Computed values

r²SCAN predicts that CoPt6Zn5 (#71) has a nearest neighbours (Pt–Zn) of 2.63 Å and a nearest neighbours (Co–Pt) of 2.66 Å.

HSE gives Mn2O3(OH) (#26) a theoretical least direct gap of 3.23 eV.